Calculations on trigonal Bi4 Se7 Si1 (10$\bar{1}$4) in P$\bar{3}$m1, trigonal with r2SCAN+D4 yield a surface energy of 0.38 J/m^2.